formula, space group, theory, V/N [Å³/atom]
Li2PtH6, Fm-3m, hybrid DFT (HSE06), 8.3
Pd4NiPt4, I4/mmm, PET-OMat-S (machine-learned potential), 15.0
Os2AlInO8, P-1, DFT (r2SCAN), 10.9
LaRhNiSnSb, P4/nmm, DFT (r2SCAN), 20.7
NaSr2O6At, Fm-3m, DFT (PBEsol), 14.2
MnCoPt2Ni2, P2/m, DFT (PBEsol), 12.4
InAlGa2SbAs3, Pmm2, hybrid DFT (HSE06), 25.6
CuAuAgIn2Sn, Pmm2, DFT (r2SCAN), 21.6